Computed values

When CoAl(110) slab, Al/Co-terminated, with adsorbed atomic P is calculated with rev-vdW-DF2, the shortest adsorbate-to-substrate P–Co bond distance is 2.15 angstrom and the shortest adsorbate-to-substrate P–Al bond distance is 2.61 angstrom.